First-principles data

Formula	Space group	Functional	Unit cell dimension a [Å]	Cell length b [Å]	c lattice constant [Å]
GeSi5N8	Pm	GGA-PBE	7.742	2.965	7.770